Calculated properties

With RPBE on r2SCAN geometries, we obtain for substitutional antimony on an tantalum site in a-Cu50Ta50 (mean value over the sites sampled) (remark: the same calculation in r2SCAN missed its lab check; a learned potential made the glass; only 2 sites gave a value; sites were chosen for an easy hop of the host's atom) an activation energy of the vacancy hop relative to Ta's own (barrier difference less binding) of -0.39 eV.
Calculations on Si on La's site next to interstitial H in hexagonal La2O3 (P-3m1) (charge +1, spin 1/2, about C1 symmetry) with PBEsol on HSE06 geometries (remark: this charge is never the stable one; probably depends on the cell's size) yield a net spin on all the H atoms of 0.00 electrons, a net spin on all the La atoms of 0.58 electrons, a net spin on all the O atoms of 0.41 electrons and a net spin on all the Si atoms of 0.00 electrons.
With rev-vdW-DF2, we obtain for Ir(CH2CHCH2)(CO)3* → Ir(CH2CHCH)(CO)3* + H* on Ir(211) already carrying 2.2 × 10¹⁴ CH2CHCH2/cm² (slab cell with a surface area of 1.82 nm²) (remark: this method missed its lab check on clean surfaces' barriers; it may split as it lands) an activation barrier from the adsorbed reactant of 0.57 eV.
Calculations on interstitial hydrogen (H_i) in Cu2O (Pn-3m) (spin state with total moment 0 μB for defect charge +1 and 1 μB for defect charge 0, metastable form of the defect at charge 0) with HISS (remark: this method missed its lab check) yield a transition level above valence band (+1/0) of 1.77 eV and a transition level below conduction band (+1/0) of 1.08 eV.
With PBE0-D3(BJ)//ωB97X-D3(BJ), we obtain for the gas-phase adduct of MoF5 with SiH2Cl2 preceding the silylation step that forms Mo(SiHCl2)F4 and HF (spin multiplicity 2) (remark: not checked against measurements) an enthalpy at 298 K relative to the separated reactants of -27.8 kJ/mol.
Calculations on bismuth diffusing by the vacancy mechanism in AlTi2C (P63/mmc) (substituting for Al, as a complex with a vacant Al site) with r²SCAN yield a Bader charge of Bi (in the lowest state) of -1.25 e, a magnetic moment of Bi (in the lowest state) of 0 μB, a relaxation volume (in the lowest state) of 5.9 Å³, a shortest Bi-Ti distance (in the lowest state) of 2.85 Å and a shortest Bi-Al distance (in the lowest state) of 3.17 Å.
Calculations on a Ga atom (bonded to 4 O; 3.71 Å from the defect) at an O vacancy with one H 2.3 Å away (charge -1; as H on metal; the missing O was bonded to 2 Ga and 1 Zn; the metals nearest to the vacant site are Ga at 1.6 Å, Ga at 1.8 Å, Zn at 2.5 Å, Zn at 2.9 Å and Zn at 3.3 Å) in amorphous Ga-Zn oxide (Ga:Zn = 1:5) with HSE06 on r2SCAN geometries (remark: such values missed their lab check; a learned potential made the glass; metals trap two of the electrons, and in HSE06 such forms are almost never as stable as charge +1) yield a quadrupole coupling C_Q of ⁷¹Ga of 12.8 MHz.
With HSE06, we obtain for the magnesium-tantalum pair (Mg_Zr–Ta_Zr) in monoclinic ZrO2 (charge -2, spin 1/2, about C1 symmetry, nucleus: Mg with 6 O at 2.04 to 2.28 Å, part of the defect, 3.17 Å from the atom with the most spin) (remark: the isotropic part lacks core polarization) an isotropic ²⁵Mg hyperfine coupling a of -1.17 MHz and an axial ²⁵Mg hyperfine coupling b (A∥ = a + 2b) of -0.13 MHz.
Calculations on an ordered monolayer of the phosphonic acid C12H24F3O3P (R-PO(OH)2 → RPO3H* + ½ H2, R = 12,12,12-trifluorododecyl) on bare Rh(111) substrate (4.02 molecules per square nanometre, with 1 in the computational cell) with BEEF-vdW on rev-vdW-DF2 geometries (remark: this kind of calculation missed its lab check; such changes were mostly too negative) yield a change in work function on coating of -0.49 eV.
With r2SCAN with semicore states, we obtain for an In atom (bonded to 5 O at 2.08 to 2.26 Å) in a-InZnO (In:Zn = 1:1) (defect-free, melt-quenched sample 6) (remark: such values missed their lab check, which had only other elements; a learned potential made the glass; the sign means little, as η is near 1) a quadrupole coupling C_Q of ¹¹⁵In of -151 MHz.
Calculations on the gas-phase dissociation YCl2(NEt2) → YCl2 + NEt2 with r2SCAN-D4//ωB97X-D3(BJ) (remark: not checked against measurements) yield a bond dissociation energy at 0 K of 3.62 eV.
Calculations on the reaction Si2Br6(g) + e⁻ → SiBr3SiBr2⁺(g) + Br(g) + 2e⁻ (parent molecule: hexabromodisilane) with CCSD(T)//ωB97X-D3(BJ) (remark: not checked against measurements) yield a thermochemical threshold energy at 0 K of 11.12 eV.
Calculations on the arsenic-hydrogen pair (As_Si–H_i) in 4H-SiC (P63mc) (at the k site of the Si sublattice, magnetization 1 μB (charge state +1) and 0 μB (charge state 0), metastable geometry in charge state +1) with DD-r2SCAN (remark: one charge is never the lowest (negative U); such values missed their lab check) yield a relaxation energy (charge +1, from the geometry of charge 0) of 0.56 eV, a Huang Rhys factor (charge +1, from the geometry of charge 0) of 8.3, an effective phonon energy (charge +1, along the +1/0 configuration coordinate) of 62 meV, a relaxation energy (charge 0, from the geometry of charge +1) of 0.66 eV, a Huang Rhys factor (charge 0, from the geometry of charge +1) of 8.9 and an effective phonon energy (charge 0, along the +1/0 configuration coordinate) of 70 meV.
Calculations on an O atom (bonded to 2 Si at 1.60 to 1.61 Å with an angle of 130°; 5.0 Å from the defect's centre; 1.5 Å into the amorphous SiO2 from the interface) at an O vacancy (charge 0; 5.1 Å into the amorphous SiO2 from the interface) in a stack of SiO2 on Si3N4 with PBEsol ΔSCF on HSE06 geometries (remark: atoms' shifts narrowly missed their lab check; one small model of the interface) yield a core-level O 1s binding-energy shift (relative to the mean line inside the amorphous SiO2 without the defect) of -0.17 eV, an initial-state part of the O 1s shift (relative to the mean line inside the amorphous SiO2 without the defect) of -0.03 eV and a final-state (screening) part of the O 1s shift (relative to the mean line inside the amorphous SiO2 without the defect) of -0.14 eV.
With HSE06 ΔSCF on r2SCAN geometries, we obtain for an O atom (of a hydroxyl; neighbours Zn at 2.09 Å (which has 5 O), In at 2.13 Å (5 O), In at 2.49 Å (5 O); H at 1.002 Å; 1.0 Å from the defect) at interstitial H (charge -1; as a hydroxyl; nearest metals Zn at 2.3 Å, Zn at 2.4 Å, In at 2.5 Å, Zn at 2.7 Å and Ga at 2.8 Å) in non-crystalline In–Ga–Zn oxide with [In]:[Ga]:[Zn] = 5:1:3 (remark: a learned potential made the glass; the structure isn't a minimum in HSE06; it may ionize in a larger cell; metals trap two of the electrons, and in HSE06 such forms are almost never as stable as charge +1; includes a lasting rearrangement of the glass; without the cell's charged background, about 0.2 eV higher per unit of positive charge) a core-level O 1s binding-energy shift (relative to its element's mean in the defect-free film) of 1.22 eV.
With r2SCAN on HSE06 geometries, we obtain for the gold-indium pair (Au_Si–In_Si) in diamond cubic Si (charge +1, spin 1/2, about Cs symmetry, nucleus: Si with 3 Si at 2.33 to 2.35 Å and 1 In at 2.54 Å, 6.27 Å from the atom with the most spin) (remark: the isotropic part lacks core polarization) an isotropic ²⁹Si hyperfine coupling a of -16.7 MHz and an axial ²⁹Si hyperfine coupling b (A∥ = a + 2b) of -7.00 MHz.